Simulation summary

We ran r2SCAN meta-GGA on CoPdCu4Zn6 (space group I4/mmm) and found that its formation energy from the elements is -0.13 eV/atom.

We ran HSE06 hybrid DFT on Mg4Sb2N (space group I4/mmm, #139) and found that its formation energy from the elements is -0.53 eV/atom.

We ran rVV10 on C22H15F2O6P (space group P1, #1) and found that its formation energy from the elements is -0.43 eV/atom.

When Ni3Co4Ga (space group P4/mmm) is calculated with r2SCAN meta-GGA, the formation energy from the elements is -0.07 eV/atom.

When ZrTaSiGe (space group Pmmm, #47) is calculated with r2SCAN meta-GGA, the formation energy from the elements is -0.33 eV/atom.

We ran HSE06 hybrid DFT on Cs4Ag2AsP (space group Amm2, #38) and found that its formation energy from the elements is -0.37 eV/atom.

We ran DFT (PBEsol) on TiCrP (space group P-62m, #189) and found that its formation energy from the elements is -1.06 eV/atom.

When LuBiAl2O6 (space group P4/mmm, #123) is calculated with OFR2, the formation energy from the elements is -2.64 eV/atom.

When BaV5O8 (space group P4/m, #83) is calculated with r2SCAN+D3(BJ), the formation energy from the elements is -2.64 eV/atom.

When FeIr4Ni4 (space group I4/mmm, #139) is calculated with PET-OMat-S (machine-learned potential), the formation energy from the elements is -0.01 eV/atom.

We ran rev-vdW-DF2 on Sb2Ga2Se3Te3 (space group R3m, #160) and found that its formation energy from the elements is -0.24 eV/atom.

When Hf2NbSnS8 (space group P2/m, #10) is calculated with MACE-MPA-0 (machine-learned potential) (remark: doubtful: it includes the strain energy of another functional's geometry), the formation energy from the elements is -1.08 eV/atom.

When Mo2N (phase not stated) is measured, the formation enthalpy is -19.5 kcal/mol (298.15 K, combustion calorimetry). When Mo2N (space group P42/mnm) is calculated with DFT (PBEsol), the formation energy from the elements is -0.34 eV/atom.

When C12H10Cl2CdN2O4 (space group P-1) is calculated with SevenNet-l3i5+D3(BJ) (machine-learned potential), the formation energy from the elements is -0.44 eV/atom.

When LiNbN2 (space group R-3m) is calculated with HSE06 hybrid DFT, the formation energy from the elements is -0.80 eV/atom.

We ran MACE-MPA-0 (machine-learned potential) on Sb3Te3O (space group P63/m) and found that its formation energy from the elements is -0.35 eV/atom.

When Co2NiPt3 (space group P3m1, #156) is calculated with DFT-LDA (remark: doubtful: it includes the strain energy of another functional's geometry), the formation energy from the elements is 0.04 eV/atom.

We ran DFT-LDA on C9H6FNO3S (space group P-1, #2) and found that its formation energy from the elements is -0.32 eV/atom.

We ran rVV10 on HfNbSe4 (space group P-3m1, #164) and found that its formation energy from the elements is -1.00 eV/atom.

When C10H6Ga2F4N4 (space group C2/m, #12) is calculated with rVV10, the formation energy from the elements is -0.40 eV/atom.

We ran DFT-LDA on Cr8Ni (space group I4/mmm) (remark: doubtful: it includes the strain energy of another functional's geometry) and found that its formation energy from the elements is 0.13 eV/atom.

We ran PET-OMat-S (machine-learned potential) on CoTi2Si2 (space group C2/m) and found that its formation energy from the elements is -0.77 eV/atom.

We ran DFT (PBEsol) on Hg4P2BrCl (space group I-4, #82) and found that its formation energy from the elements is -0.20 eV/atom.

When LaPd4Ag (space group F-43m) is calculated with HSE06 hybrid DFT, the formation energy from the elements is -0.66 eV/atom.

We ran DFT (PBEsol) on InGaAl2O6 (space group Cm, #8) and found that its formation energy from the elements is -2.33 eV/atom.

We ran HSE06 hybrid DFT on Mg2PbZnTe4 (space group Pm, #6) and found that its formation energy from the elements is -0.68 eV/atom.

We ran AM05 on IrSn8 (space group P-62m, #189) and found that its formation energy from the elements is -0.10 eV/atom.

When Ba2AlPbS6 (space group P4/mmm, #123) is calculated with r2SCAN meta-GGA, the formation energy from the elements is -1.16 eV/atom.

When AsCu3 (phase not stated) is measured, the formation enthalpy is -11.715 kJ/mol (298.15 K). When AsCu3 (space group Pm-3m, #221) is calculated with SevenNet-l3i5 (machine-learned potential), the formation energy from the elements is 0.05 eV/atom.

When CuGaP2Se6 (space group P-31c) is calculated with rMS-RPBEl (remark: doubtful: it includes the strain energy of another functional's geometry), the formation energy from the elements is -0.11 eV/atom.

When In2AsP (space group Imm2, #44) is calculated with r2SCAN meta-GGA, the formation energy from the elements is -0.11 eV/atom.

When Zr2I5Cl (space group Amm2, #38) is calculated with rVV10, the formation energy from the elements is -1.42 eV/atom.